First-principles data

compound & case & functional & remark & axial ⁴⁷Ti hyperfine coupling b (A∥ = a + 2b) [MHz] \\
\hline
m-HfO$_{2}$ & Ti$_{Hf}$-Ba$_{Hf}$, charge -3, spin 1/2, about C1 symmetry, nucleus: Ti with 6 O at 1.83 to 2.24 Å, part of the defect and with the most spin & PBEsol on HSE06 geometries & transition-metal guests' couplings missed their lab check; the orbital term is left out, and may be large & 15.0 \\